compound & space group & system & theory & remark & result \\
\hline
SrAgCu & No. 187 & - & PBEsol & - & lowest zone-center optical phonon frequency (negative if imaginary) 94.72 1/cm \\
TiNb$_{2}$WAl$_{12}$ & No. 35 & neutral aluminum vacancy (next to 8 Al, 3 Nb and 1 W), pure-element reservoirs, 48-atom supercell & r2SCAN+rVV10 & - & E$_{f}$ 1.98 eV \\
HfCr$_{2}$Al$_{5}$ & No. 12 & niobium substitutional on hafnium, site fraction 1/4 & MACE-MPA-0 (machine-learned potential) & - & ΔE$_{sub}$ 0.33 eV \\
ordered Cs$_{1.5}$Rb$_{0.5}$NiBi$_{2}$ & No. 38 & - & PET-OMat-S+D3(BJ) (machine-learned potential) & - & Γ-point frequency of the computational cell's topmost phonon branch 237.3 1/cm; formation energy referenced to the Cmcm phases of Cs$_{2}$NiBi$_{2}$ and Rb$_{2}$NiBi$_{2}$ -2.064 meV per atom \\
Y2GeAs & - & (010) film, about 11 Å thick (on the ordered crystal's own axes) & PBEsol & - & calculated band-gap energy 0.00 eV \\
TaSi$_{2}$C$_{3}$(110) slab & No. 36 & 9.8 Å thin film & PBEsol & - & surface energy 2.54 J m⁻² \\
CuI2O6 & P21 & - & BLYP & - & maximum site-projected spin moment 0.576 μ_B \\
CrRu$_{5}$Si$_{4}$ & No. 123 & - & LDA & not the ground state; doubtful: it includes the strain energy of another functional's geometry & formation energy -0.52 eV/atom \\
Ni3C & P6322 & (11-20) surface, 4.5 Å film & PBEsol & - & mean density of states in a window of roughly ±0.2 eV centred on E$_{F}$ 0.861 states/eV per atom \\
Co$_{2}$PdSe$_{4}$ & No. 12 & - & r2SCAN & - & mean density of states in a window of roughly ±0.4 eV centred on E$_{F}$ 0.488 states/eV per atom; G$_{Hill}$ 35.81 GPa; Hill Young's modulus E$_{H}$ 95.02 GPa; formation energy referenced to the C2/m phases of Pd$_{3}$Se$_{4}$ and Co$_{3}$Se$_{4}$ -0.276 meV per atom; Poisson's ratio (Voigt–Reuss–Hill average) 0.327; longitudinal sound velocity v$_{l}$ (polycrystalline) 4.385 km s⁻¹ \\
RuRh$_{5}$Pd$_{2}$ & No. 139 & neutral palladium vacancy, cell size N$_{atoms}$ = 32 & HSE06 & - & mean density of states in a window of roughly ±0.4 eV centred on E$_{F}$ 0.975 states/eV per atom \\
TiGeO$_{4}$ & No. 18 & antimony substitutional on germanium, site fraction 1/8 & WC & doubtful: it includes the strain energy of another functional's geometry & ΔE$_{sub}$ 2.08 eV \\